Computed values

* InGa$_{2}$BP$_{4}$ (R3m, #160), +1% isotropic strain within the (0001) plane: LDA V/N 19.1 Å³/atom
* LaYPd$_{2}$Ga$_{2}$ (P-3m1, #164): PBEsol V/N 20.5 Å³/atom
* ordered Ti$_{2}$Ge$_{0.5}$Si$_{0.5}$ (I422, #97): HSE06 calculated band gap E$_{g}$ 0.00 eV
* B2 AlIr (Pm-3m, #221): PBEsol V/N 13.4 Å³/atom
* Mg$_{3}$CuS$_{3}$Se (Cm, #8): r²SCAN average distance from the Cu site to its 4 nearest neighbors 2.349 Å
* BiSI (C2/m, #12): r²SCAN+D3(BJ) frequency of the lowest Γ-point optical mode (negative values denote imaginary frequencies) 41.72 cm⁻¹
* Cd$_{2}$Zn$_{2}$S$_{3}$Te (P3m1, #156): PET-OMAD-S (machine-learned potential) (remark: without LO-TO splitting) highest phonon wavenumber at q = 0 (without LO–TO splitting) 320 cm⁻¹
* MgCd$_{5}$S$_{2}$Te$_{4}$ (P3m1, #156): TM V/N 30.8 Å³/atom
* Ta$_{3}$Ru (P4/mmm, #123): LDA D(E) averaged from about 0.2 eV below to about 0.2 eV above E$_{F}$ 0.459 states/eV per atom, average v$_{F}$ 5.417 10⁵ m/s
* CuZnHgBSe$_{4}$ (I-4, #82): r²SCAN frequency of the lowest Γ-point optical mode (negative values denote imaginary frequencies) 41.19 cm⁻¹
* BiTeF (P3m1, #156), uniaxially strained by -0.8% along [11-20]: r²SCAN+D3(BJ) frequency of the lowest Γ-point optical mode (negative values denote imaginary frequencies) 75.25 cm⁻¹
* Ta$_{2}$MoCB$_{2}$ (Pm, #6): r²SCAN D(E) averaged from about 0.2 eV below to about 0.2 eV above E$_{F}$ 0.323 states/eV per atom, free-carrier plasma energy averaged over all directions 3.101 eV, product of resistivity and electron mean free path, averaged over directions 21.30 10⁻¹⁶ Ω m²
* AuCuIn2Se4 (I-4): PBEsol+D3(BJ) V/N 24.8 Å³/atom
* hexagonal PdTe: PET-OMat-S (machine-learned potential) frequency of the lowest Γ-point optical mode (negative values denote imaginary frequencies) 68.46 cm⁻¹
* SrSiO3 (Pm-3m), at 10 GPa: r²SCAN unit cell dimension a 3.609 Å, density ρ 5.782 g/cc, mean distance to the closest neighbouring atom 1.954 Å, shortest Sr–X distance (X in the first shell) 2.552 Å, distance from Sr to its farthest first-shell neighbor 2.552 Å, relative volume variation -3.923 % [observed: SrSiO3 (hexagonal SrSiO3) at ambient pressure: density = 3.65 g/cm³ (single crystal)]
* TaW3Mo4 (Pmmm), +0.75% biaxial strain in the (100) plane: AM05 D(E) averaged from about 0.2 eV below to about 0.2 eV above E$_{F}$ 0.537 states/eV per atom
* Cs$_{2}$RbKCl$_{4}$ (P2/m, #10): PBEsol G$_{VRH}$ 7.64 GPa, Hill-averaged Young's modulus 19.73 GPa, highest zone-center phonon frequency of the computed cell 144.2 cm⁻¹, ν$_{H}$ 0.291, polycrystalline longitudinal elastic wave velocity v$_{l}$ 2.935 km/s, polycrystalline transverse sound velocity 1.594 km/s
* Hf$_{5}$GaN$_{4}$ (I4/m, #87), at p = 6 GPa: r²SCAN V/N 12.8 Å³/atom
* Ba$_{2}$RuRhSn$_{2}$ (P-4m2, #115), fixed Ba$_{2}$RuRhGe$_{2}$ cell: AM05+SOC calculated band gap E$_{g}$ 0.00 eV
* Y$_{4}$AgAl$_{3}$ (Pmmm, #47): r²SCAN calculated band gap E$_{g}$ 0.00 eV
* CrWSi4 (F222): r²SCAN V/N 12.6 Å³/atom
* Sr$_{2}$CdP$_{2}$ (Cmc2$_{1}$, #36): MS0 calculated band gap E$_{g}$ 1.42 eV
* MnPd2In (Fm-3m): rVV10+SOC net spin moment 1.03 Bohr magnetons per atom
* SrAl$_{2}$Te$_{4}$ (I422, #97): PBEsol (remark: without LO-TO splitting) highest phonon wavenumber at q = 0 (without LO–TO splitting) 343 cm⁻¹